Calculated properties

Task: estimate the DFT (PBE) result for CsRbPbSnCl6 (P2/m, No. 10) (remark: doubtful: it includes the strain energy of another functional's geometry).
Answer: mixing energy relative to Cs2PbSnCl6 and Rb2PbSnCl6 in the P4/m structure 1.573 meV/atom